Calculated properties

Compound	Case	Theory	Remark	Result
gas-phase dissociative ionization e⁻ + iPrOH → (CH3)2COH + H⁺ + 2 e⁻	parent molecule: isopropanol	ωB97M-V//ωB97X-D3(BJ)	-	0 K thermochemical threshold energy 17.39 eV
the reaction 4 [Al(N(CH3)2)3]2(g) + RuCl2(CO)3(g) → RuAl6(s) + 2 AlCl(g) + 12 HN(CH3)2(g) + 12 CH3NCH2(g) + 3 CO(g)	-	r2SCAN+rVV10//rev-vdW-DF2	this method missed its lab check, putting depositions too far uphill	ZPE-uncorrected reaction energy (electronic energies only) 31.51 eV; reaction free energy at 200 °C with each gas at 1 bar 10.67 eV; reaction free energy at 300 °C with each gas at 1 bar 6.68 eV; reaction free energy at 400 °C with each gas at 1 bar 2.73 eV
an isolated pair of neutral Tc and Hf atoms	lowest electronic state found, relative to the separate atoms	scalar-relativistic ωB97M-V	not checked against measurements; lacks spin-orbit coupling, which matters here	interatomic potential at 1.8 Å -1.151 eV; interatomic potential at 2 Å -3.004 eV
non-crystalline SiO2 with 4.1 surface OH groups per square nanometer	bis(acetylacetonato)dicarbonylruthenium adsorbed, 1.45 nm² cell	r2SCAN+rVV10	not checked against measurements; one patch of a glass that a learned potential made; the slab has a lower form	adsorption energy of the intact molecule, negative when bound -1.33 eV
gaseous SiMe2(iBu)	name: isobutyldimethylsilicon	binary-encounter-Bethe (BEB) theory on Hartree-Fock orbitals with an ωB97M-V threshold	not checked against measurements	peak value of the total electron ionisation cross-section Q_ion 20.1 Å²; electron energy at the peak of the ionisation cross section 70 eV
a-In–Ga–Zn–O with cation ratio In:Ga:Zn = 3:1:2	Zn atom (bonded to 5 O; 2.81 Å from the defect) at interstitial H (charge -1; as a hydroxyl; nearest metals In at 2.6 Å, In at 2.6 Å, Ga at 2.7 Å, Zn at 2.8 Å and In at 3.1 Å)	LAK on r2SCAN geometries	such values missed their lab check; a learned potential made the glass; it may ionize in a larger cell; metals trap two of the electrons, and in HSE06 such forms are almost never as stable as charge +1	⁶⁷Zn quadrupole coupling C_Q (eQV_zz/h) 27.9 MHz
diamond (C)	substitutional Ga dopant (Ga_C), in its lowest form at each charge	HSE06	-	Ω_rel at q = 0 10.7 Å3; formation energy sensitivity to equibiaxial tensile strain in the (001) plane for the defect with charge 0, ∂E_form/∂ε -553 meV/%; lowest slope of formation energy vs. tensile strain among defect orientations, uniaxial stress along [110], charge 0 -306 meV/%; rate of change of the formation energy with uniaxial-stress tensile strain along [110], q = 0, highest value over orientations -241 meV/%
bare Si0.75Ge0.25(001)-2×1 surface, epitaxially strained to silicon (−1.0%)	reaction SiH3CH3(g) → SiH2CH3* + H* (dissociative adsorption) at the two atoms of one dimer (bare Si and bare Si), 2.36 nm² cell	r2SCAN+rVV10	one random arrangement of the alloy	d(Si-Si) of the new bond, product 2.34 Å; length of the newly formed H-Si bond in the product 1.49 Å
Ru(CH2CHCHCH)(PhEt) adsorbed on Ru(0001)	PhEt: ethylbenzene	rev-vdW-DF2	-	nearest-neighbor distance from adsorbate Ru to surface Ru 2.57 Å; d(C_ads–Ru_surf), shortest 2.10 Å; d(H_ads–Ru_surf), shortest 1.94 Å; d_max(C-C) within the adsorbate 1.52 Å; longest Ru-C bond length in the adsorbate 2.30 Å; intra-adsorbate C–H bond length 1.16 Å
wurtzite AlN alloyed with Sr and Sn at 4.17% and 4.17% of the cation sites, respectively	stress-free, one quasi-random Al44Sr2Sn2N48 cell, uniform polarization reversal through the layered hexagonal structure	PBEsol	not checked against measurements	energy barrier for polarization reversal 231.2 meV per formula unit; energy of the polarization-reversed state with respect to the starting state, for a fixed dopant arrangement 7.3 meV per formula unit; spontaneous polarisation along c, taken as half the switched charge 129.3 μC/cm²
CoSi2(111) (bare, Si-Co-Si termination)	surface Si atom (bonded to 3 Co and 3 Si, and to C of the adsorbate; level with the adsorbate-free surface's top heavy atom) beside intact adsorbed CH3, coverage 0.91 per nm²	r2SCAN ΔSCF on r2SCAN+rVV10 geometries	its lab check passed, but had no case like this	silicon 2p3/2 electron binding energy below the Fermi level after calibration against a single experimental peak 98.95 eV; Si 2p3/2 core-level shift with respect to the substrate line -0.44 eV; ΔBE_initial(Si 2p3/2) vs. substrate peak -0.45 eV; Si 2p3/2 core-level shift from the substrate line (final-state part only) 0.01 eV
gaseous WF5(hmds)	hmds: bis(trimethylsilyl)amido	PBE0-D3(BJ)	-	molecular dipole moment 6.16 D; E(HOMO) -8.31 eV; theoretical HOMO–LUMO gap 4.91 eV; ZPE correction to the electronic energy 636.5 kJ/mol; S° at T = 298 K 651 J/(mol K); harmonic wavenumber of the strongest infrared band 920 cm^-1